{"formula": "amorphous InGaZnO_x (In/Ga/Zn molar ratio 4/1/1)", "case": "In atom (bonded to 6 O; to 7 O without the defect; 2.30 Å from the defect) at an O vacancy (charge +2; the missing O was bonded to 2 In and 1 Ga; nearest metals Ga at 2.2 Å, In at 2.3 Å, In at 2.4 Å, Zn at 3.0 Å and In at 3.0 Å)", "xc": "DFT (r2SCAN)", "remark": "such values missed their lab check, which had only other elements; a learned potential made the glass; includes a lasting rearrangement of the glass", "¹¹⁵In C_Q [MHz]": -130, "quadrupole asymmetry parameter η": 0.86}
{"formula": "a-In-Zn-O (cation ratio In:Zn = 5:1)", "case": "In atom (with a share of the trapped electrons; neighbours O at 2.14, 2.25, 2.26 and 2.27 Å; nearest metal In at 3.03 Å; 3.35 Å from the defect) at interstitial H (charge -1; as a hydroxyl; nearest metals Zn at 2.5 Å, In at 2.6 Å, In at 2.6 Å, In at 2.7 Å and In at 3.1 Å)", "xc": "LAK on r2SCAN geometries", "remark": "such values missed their lab check, which had only other elements; a learned potential made the glass; it may ionize in a larger cell; metals trap two of the electrons, and in HSE06 such forms are almost never as stable as charge +1; includes a lasting rearrangement of the glass", "¹¹⁵In C_Q [MHz]": -166, "quadrupole asymmetry parameter η": 0.37}
{"formula": "amorphous InGaZnO_x (In/Ga/Zn molar ratio 2/1/3)", "case": "In atom (bonded to 5 O; to 6 O without the defect; 2.36 Å from the defect) at an O vacancy holding one H (charge -1; as H on metal; the missing O was bonded to 2 In and 2 Zn; nearest metals Zn at 1.8 Å, Zn at 1.9 Å, In at 2.4 Å, In at 3.1 Å and Zn at 3.5 Å)", "xc": "DFT (r2SCAN)", "remark": "such values missed their lab check, which had only other elements; a learned potential made the glass; the structure isn't a minimum in HSE06; it may ionize in a larger cell; metals trap two of the electrons, and in HSE06 such forms are almost never as stable as charge +1; the sign means little, as η is near 1", "¹¹⁵In C_Q [MHz]": 199, "quadrupole asymmetry parameter η": 1}
{"formula": "a-In-Zn-O (cation ratio In:Zn = 1:5)", "case": "In atom (with a share of the trapped electrons; neighbours O at 2.19, 2.22, 2.23 and 2.23 Å; nearest metal Zn at 3.05 Å; 2.12 Å from the defect) at an O vacancy (charge 0; the missing O was bonded to 1 In and 3 Zn; nearest metals In at 2.1 Å, Zn at 2.2 Å, Zn at 2.5 Å, Zn at 2.7 Å and Zn at 3.1 Å)", "xc": "HSE06 on r2SCAN geometries", "remark": "such values missed their lab check, which had only other elements; a learned potential made the glass; it may ionize in a larger cell", "¹¹⁵In C_Q [MHz]": 81, "quadrupole asymmetry parameter η": 0.42}
{"formula": "a-In-Ga-O (cation ratio In:Ga = 1:1)", "case": "In atom (bonded to 6 O; 2.66 Å from the defect) at an O vacancy (charge +2; the missing O was bonded to 3 In; nearest metals In at 2.7 Å, In at 2.7 Å, Ga at 2.8 Å, In at 2.9 Å and In at 3.2 Å)", "xc": "HSE06 on r2SCAN geometries", "remark": "such values missed their lab check, which had only other elements; a learned potential made the glass", "¹¹⁵In C_Q [MHz]": -408}
{"formula": "amorphous InGaZnO_x (In/Ga/Zn molar ratio 5/1/6)", "case": "In atom (bonded to 5 O at 2.05 to 2.31 Å), defect-free, quenched sample 5", "xc": "HSE06 on r2SCAN geometries", "remark": "such values missed their lab check, which had only other elements; a learned potential made the glass", "¹¹⁵In C_Q [MHz]": -246}
{"formula": "amorphous In-Ga oxide (In:Ga = 1:5)", "case": "In atom (neighbours O at 2.06, 2.08, 2.18, 2.18 and 2.23 Å; nearest metal Ga at 3.12 Å; 1.93 Å from the defect) at an O vacancy (charge +2; the missing O was bonded to 1 In and 2 Ga; nearest metals In at 1.9 Å, Ga at 2.0 Å, Ga at 2.6 Å, Ga at 2.7 Å and In at 3.3 Å)", "xc": "HSE06 on r2SCAN geometries", "remark": "such values missed their lab check, which had only other elements; a learned potential made the glass; includes a lasting rearrangement of the glass; the sign means little, as η is near 1", "¹¹⁵In C_Q [MHz]": 223, "quadrupole asymmetry parameter η": 0.95}
{"formula": "amorphous In-Ga oxide (In:Ga = 1:2)", "case": "In atom (bonded to 5 O at 2.08 to 2.33 Å), defect-free, quenched sample 7", "xc": "DFT (r2SCAN)", "remark": "such values missed their lab check, which had only other elements; a learned potential made the glass", "¹¹⁵In C_Q [MHz]": 311, "quadrupole asymmetry parameter η": 0.79}
{"formula": "amorphous InGaZnO_x (In/Ga/Zn molar ratio 3/1/1)", "case": "In atom (bonded to 5 O at 2.09 to 2.17 Å) (the higher in coupling of 2 such), defect-free, quenched sample 8", "xc": "DFT (r2SCAN)", "remark": "such values missed their lab check, which had only other elements; a learned potential made the glass", "¹¹⁵In C_Q [MHz]": 237, "quadrupole asymmetry parameter η": 0.83}
{"formula": "amorphous InGaZnO_x (In/Ga/Zn molar ratio 1/1/2)", "case": "In atom (bonded to 5 O; to 6 O without the defect; 2.47 Å from the defect) at an O vacancy holding one H (charge +1; as H on metal; the missing O was bonded to 1 In, 1 Ga and 2 Zn; nearest metals Ga at 1.8 Å, Zn at 2.2 Å, In at 2.5 Å, Zn at 2.9 Å and Ga at 3.2 Å)", "xc": "LAK on r2SCAN geometries", "remark": "such values missed their lab check, which had only other elements; a learned potential made the glass", "¹¹⁵In C_Q [MHz]": 422}
{"formula": "amorphous InGaZnO_x (In/Ga/Zn molar ratio 3/2/1)", "case": "In atom (neighbours O at 2.05, 2.07, 2.14, 2.16 and 2.28 Å; nearest metal Ga at 2.85 Å; 2.43 Å from the defect) at an O vacancy (charge +2; the missing O was bonded to 4 In; nearest metals In at 2.4 Å, In at 2.4 Å, In at 2.6 Å, In at 2.7 Å and Ga at 3.3 Å)", "xc": "LAK on r2SCAN geometries", "remark": "such values missed their lab check, which had only other elements; a learned potential made the glass; includes a lasting rearrangement of the glass", "¹¹⁵In C_Q [MHz]": 258, "quadrupole asymmetry parameter η": 0.73}
{"formula": "a-In-Ga-O (cation ratio In:Ga = 2:1)", "case": "In atom (bonded to 5 O; 3.84 Å from the defect) at interstitial H (charge +1; as a hydroxyl; nearest metals In at 2.3 Å, Ga at 2.4 Å, Ga at 2.7 Å, In at 3.0 Å and In at 3.2 Å)", "xc": "DFT (r2SCAN)", "remark": "such values missed their lab check, which had only other elements; a learned potential made the glass", "¹¹⁵In C_Q [MHz]": 267, "quadrupole asymmetry parameter η": 0.37}
{"formula": "amorphous InGaZnO_x (In/Ga/Zn molar ratio 4/2/3)", "case": "In atom (with a share of the trapped electrons; neighbours O at 2.14, 2.15 and 2.24 Å; nearest metal Zn at 2.52 Å; 1.83 Å from the defect) at an O vacancy with one H 2.7 Å away (charge -1; as H on metal; the missing O was bonded to 1 In, 1 Ga and 1 Zn; the metals nearest to the vacant site are Zn at 1.8 Å, In at 1.8 Å, In at 2.8 Å, In at 2.9 Å and Ga at 3.1 Å)", "xc": "DFT (r2SCAN)", "remark": "such values missed their lab check, which had only other elements; a learned potential made the glass; metals trap two of the electrons, and in HSE06 such forms are almost never as stable as charge +1", "¹¹⁵In C_Q [MHz]": -454, "quadrupole asymmetry parameter η": 0.34}
{"formula": "amorphous InGaZnO_x (In/Ga/Zn molar ratio 10/1/1)", "case": "In atom (bonded to 5 O; to 6 O without the defect; 2.25 Å from the defect) at an O vacancy with one H 2.5 Å away (charge -1; as H on metal; the missing O was bonded to 2 In and 1 Ga; the metals nearest to the vacant site are In at 1.4 Å, Ga at 1.6 Å, In at 2.2 Å, In at 3.2 Å and In at 3.5 Å)", "xc": "DFT (r2SCAN)", "remark": "such values missed their lab check, which had only other elements; a learned potential made the glass; metals trap two of the electrons, and in HSE06 such forms are almost never as stable as charge +1", "¹¹⁵In C_Q [MHz]": 192, "quadrupole asymmetry parameter η": 0.87}
{"formula": "amorphous In-Ga oxide (In:Ga = 3:1)", "case": "In atom (neighbours O at 2.12, 2.19, 2.21, 2.22 and 2.41 Å; H at 1.85 Å; nearest metal In at 3.03 Å; 1.85 Å from the defect) at an O vacancy holding one H (charge -1; as H on metal; the missing O was bonded to 3 In and 1 Ga; nearest metals In at 2.1 Å, In at 2.2 Å, Ga at 2.5 Å, In at 2.7 Å and In at 3.6 Å)", "xc": "LAK on r2SCAN geometries", "remark": "such values missed their lab check, which had only other elements; a learned potential made the glass; it may ionize in a larger cell; metals trap two of the electrons, and in HSE06 such forms are almost never as stable as charge +1", "¹¹⁵In C_Q [MHz]": -76, "quadrupole asymmetry parameter η": 0.51}
{"formula": "amorphous InGaZnO_x (In/Ga/Zn molar ratio 3/1/2)", "case": "In atom (bonded to 6 O; 3.87 Å from the defect) at an O vacancy (charge 0; the missing O was bonded to 1 In and 2 Zn; nearest metals Zn at 1.7 Å, Zn at 1.8 Å, In at 1.8 Å, In at 3.2 Å and Ga at 3.5 Å)", "xc": "LAK on r2SCAN geometries", "remark": "such values missed their lab check, which had only other elements; a learned potential made the glass", "¹¹⁵In C_Q [MHz]": -106}